Simulation summary

r2SCAN+rVV10 predicts that a full inhibitor layer of 1,2-ethanedithiol (bound by ethanedithiol + OH* → C2H5S2* + H2O) on amorphous HfO2 film surface with an areal OH density of 6.7/nm² (supercell area 1.19 nm², surface density 3.3 molecules per nm²) (remark: this method missed its lab check on layers' densities and losses; one patch of a glass that a learned potential made; the full layer is unfavourable at 200 °C and 100 Pa) has an average reaction energy per molecule of -0.17 eV and an energy change on re-adsorption of the most loosely bound inhibitor molecule of 0.26 eV.

rev-vdW-DF2//r2SCAN+rVV10 predicts that a full inhibitor layer of butylphosphonic acid (bound by BuPO3H2 → PC4H10O3* + ½ H2) on clean tungsten (110) surface (supercell area 1.48 nm², surface density 5.4 molecules per nm²) (remark: r2SCAN+rVV10 missed its lab check on layers' densities and losses; its electronic state is in doubt) has an average reaction energy per molecule of -2.66 eV and an energy change on re-adsorption of the most loosely bound inhibitor molecule of -2.17 eV.

optB88-vdW//r2SCAN+rVV10 predicts that a full inhibitor layer of diethyl sulfide (bound by Et2S → C2H5S* + C2H5*) on clean molybdenum (110) surface (supercell area 1.54 nm², surface density 2.6 molecules per nm²) (remark: r2SCAN+rVV10 missed its lab check on layers' densities and losses) has an average reaction energy per molecule of -3.12 eV and an energy change on re-adsorption of the most loosely bound inhibitor molecule of -2.95 eV.